Computed values

The (100) surface of VWRu (P4/nmm) (7.6 Å film) was studied in rev-vdW-DF2, where its workfunction equals 4.3 eV.
Within HSE06, the Si_{Bi} defect in a sheet of SrBiSe2F (1/4 substitution) (remark: doubtful) is found to have a workfunction of 4.7 eV.
The (110) surface of Ba4Mg3Ag (P4/mmm) (film 5.9 angstroms in thickness) was studied in r2SCAN, where its workfunction equals 2.3 eV.
Within r2SCAN, the (101) surface of Ni2AuSn (I4/mmm) (film 4.4 angstroms in thickness) is found to have a workfunction of 4.7 eV.